Calculated properties

Crystal & Functional & Remark & ΔE$_{f}$ (references: CH$_{4}$(g), NH$_{3}$(g), SiH$_{4}$(g), HCl(g), H$_{2}$(g)) [eV] \\
\hline
SiCl2N(C(CH3)(NCH(CH3)2))(CH(CH3)2) adsorbed on Ni/Si-terminated NiSi(010) (axes b < a < c) & rev-vdW-DF2 & this method missed its lab check & 2.39 \\